Task: estimate the EAM (force field) result for MoAu3 (R-3m).
Answer: elastic constant C44 23.56 GPa, polycrystalline Poisson's ratio ν (Hill average) 0.409, isotropic aggregate V_P 3.371 km s⁻¹, isotropic aggregate V_S 1.321 km s⁻¹ and Θ_D (elastic) 173.2 K

Q: What does HSE06 hybrid DFT give for CoPt4Ni (P4/mmm) (+2.25% uniaxial strain along [100])?
A: The V/N is 14.4 A^3/atom.

Task: estimate the WC result for Bi2InS4Cl (C2/m) (remark: doubtful: it includes the strain energy of another functional's geometry).
Answer: enthalpy of formation -0.58 eV per atom

Q: What does PET-OMat-S (machine-learned potential) give for LiScNiSi (F-43m) (-1.2% biaxial strain in the (001) plane)?
A: The lowest optical-branch frequency at the BZ center (negative for an imaginary mode) is 218.9 1/cm.